HSE06 hybrid DFT predicts that a neutral Nb vacancy (site 1 of 5) in Nb14MoIn (P4/mmm) (32-atom cell) has a density of states within about 0.4 eV of the Fermi energy of 0.907 states/eV per atom.